amorphous ternary oxide containing indium and gallium in a mole ratio of 2 to 1, O atom (bonded to 3 In and 1 Ga; 2.61 Å from the defect) at interstitial H (charge +1; as a hydroxyl; nearest metals In at 2.5 Å, In at 2.6 Å, In at 2.7 Å, In at 2.7 Å and Ga at 3.2 Å) | r2SCAN (remark: such values missed their lab check; a learned potential made the glass; the sign means little, as η is near 1) | C_Q(¹⁷O) -1.67 MHz | EFG asymmetry parameter η 0.93
amorphous indium gallium zinc oxide with an atomic ratio of In:Ga:Zn = 1:3:6, O atom (bonded to 2 Ga and 1 Zn; 2.40 Å from the defect) at an O vacancy holding one H (charge +1; as H on metal; the missing O was bonded to 1 Ga and 3 Zn; nearest metals Ga at 1.7 Å, Zn at 2.0 Å, Zn at 2.1 Å, Zn at 2.6 Å and Zn at 3.4 Å) | LAK on r2SCAN geometries (remark: such values missed their lab check; a learned potential made the glass) | C_Q(¹⁷O) 4.30 MHz
amorphous ternary oxide containing indium and gallium in a mole ratio of 3 to 1, O atom (bonded to 3 In and 1 Ga at 1.88 to 2.30 Å), melt-quench model no. 8, without defects | r2SCAN with semicore states (remark: such values missed their lab check; a learned potential made the glass) | C_Q(¹⁷O) -2.37 MHz
amorphous indium gallium zinc oxide with an atomic ratio of In:Ga:Zn = 2:3:1, O atom (bonded to 1 In and 2 Ga; 3.88 Å from the defect) at an O vacancy holding one H (charge -1; as H on metal; the missing O was bonded to 2 In, 1 Ga and 1 Zn; nearest metals In at 1.7 Å, Zn at 2.2 Å, Ga at 2.3 Å, In at 3.1 Å and Ga at 3.4 Å) | r2SCAN (remark: such values missed their lab check; a learned potential made the glass; it may ionize in a larger cell; metals trap two of the electrons, and in HSE06 such forms are almost never as stable as charge +1) | C_Q(¹⁷O) 4.70 MHz | EFG asymmetry parameter η 0.23